First-principles data

r2SCAN run on Zr2Ni2IrPtAl2 (No. 115) finished: absolute value of the nuclear quadrupole coupling constant of aluminum = 1.39 MHz, highest nuclear quadrupole resonance frequency of aluminum = 0.417 MHz
r²SCAN+rVV10 run on BaTm2Se4 (No. 62) finished: d_NN(Tm–Se) = 2.77 Å, d_NN(Ba–Se) = 3.28 Å
r2SCAN run on ZrMo3 (No. 123) finished: interband ε_2 at 3 eV = 23, interband ε_2 at 5 eV = 15
r2SCAN run on Y3HfIr4 (No. 123) finished: unscreened intraband plasma energy = 4.18 eV, minimum Drude plasma frequency over polarization directions = 3.26 eV, energy of the lowest plasmon mode = 13.20 eV, negative of the ratio of the real to the imaginary part of the permittivity at 633 nm = 0.50, total solar absorptance of an opaque surface = 39 %, luminous transmittance of a 10 nm thick film = 41 %
r2SCAN run on K3Sm2ErO6 (No. 12) finished: energy spacing of the two uppermost valence bands = 0.00 eV
r2SCAN run on ScZr2Ni4Si4 (No. 71) finished: average QTAIM charge of Sc = 1.54 e, average QTAIM charge of Zr = 1.63 e, average QTAIM charge of Ni = -0.59 e, average QTAIM charge of Si = -0.61 e
r²SCAN+U run on Ba3FeF9 (No. 62) finished: d_NN(Fe–F) = 1.90 Å, d_NN(Ba–F) = 2.49 Å
r2SCAN run on BaSb2B4O12 (No. 15) finished: per-atom electron population of the occupied Ba(5p) states = 6.0, barium 5p band centre (filled states only, valence band top at zero) = -10.00 eV, per-atom electron population of the occupied Sb(5s) states = 0.7, antimony 5s band centre (filled states only, valence band top at zero) = -8.55 eV, per-atom electron population of the occupied Sb(5p) states = 1.1, antimony 5p band centre (filled states only, valence band top at zero) = -5.15 eV